First-principles data

With r2SCAN+rVV10, we obtain for a neutral Ti vacancy in TiCrIr6 in P4/mmm (32-atom cell) a N(E) within ~0.4 eV of EF of 0.832 states/eV per atom, a near-EF spin polarization of 19.68 %, a net spin magnetic moment per cell of 3.247 μB and a maximum atom-resolved spin moment of 2.239 μB.
With HSE06, we obtain for Ga substituting for Au in purple plague (AuAl2) in Fm-3m (5% Ga) a N(E) within ~0.4 eV of EF of 0.245 states/eV per atom.
With LDA, we obtain for Ag8Si in C2/m (remark: doubtful) a N(E) within ~0.4 eV of EF of 0.272 states/eV per atom.
With HSE03, we obtain for Mo7Cr in R-3m a N(E) within ~0.4 eV of EF of 0.530 states/eV per atom.
Calculations on Hg substituting for Al (next to 9 Al and 3 Cu) in Ag3Cu2Al3 in R3m (1 in 12) with rMS-RPBEl yield a N(E) within ~0.4 eV of EF of 0.277 states/eV per atom.
Calculations on the Ta(Sc) defect in Sc2Se in P63/mmc (1 of 16 replaced) with r2SCAN yield a N(E) within ~0.4 eV of EF of 1.139 states/eV per atom.
With PBEsol, we obtain for Sb substituting for Sn (9-fold site) in LaRh6Sn4 in P-6m2 (1 in 12) a N(E) within ~0.4 eV of EF of 0.475 states/eV per atom.
Calculations on the Sr(Ba) defect (site 2 of 2) in Ba3Cu4P4 in P-3m1 (1 of 9 replaced) with vdW-DF3-opt2 yield a N(E) within ~0.4 eV of EF of 0.438 states/eV per atom.
Calculations on the neutral Zr(Co) defect in CsCl-type zirconium cobalt (32-atom host supercell) with BEEF-vdW (remark: not the ground state) yield a N(E) within ~0.4 eV of EF of 1.002 states/eV per atom, a near-EF spin polarization of 12.90 %, a net spin magnetic moment per cell of 11.96 μB and a maximum atom-resolved spin moment of 1.043 μB.
Calculations on a neutral Te vacancy (site 5 of 5) in Zr2Pd3Te10 in P-1 (30-atom cell) with r2SCAN+D3(BJ) (remark: doubtful: the average over energy may be far from the value at the Fermi level itself, and can even change the other way) yield a N(E) within ~0.4 eV of EF of 0.428 states/eV per atom.
With r2SCAN, we obtain for Ca2NbNi3As4 in P-4m2 a N(E) within ~0.4 eV of EF of 0.468 states/eV per atom.
Calculations on La3YPt8 in Cm with rev-vdW-DF2 (remark: doubtful: the average over energy may be far from the value at the Fermi level itself, and can even change the other way) yield a N(E) within ~0.4 eV of EF of 0.495 states/eV per atom.